{"formula": "orthorhombic In₃Ga", "sg": "Cmmm, No. 65", "case": "(100) plane strained biaxially by -4.5%", "xc": "SCAN", "density of states within about 0.2 eV of the Fermi energy [states/eV per atom]": 0.431, "⟨vF⟩ [10⁵ m/s]": 11.56}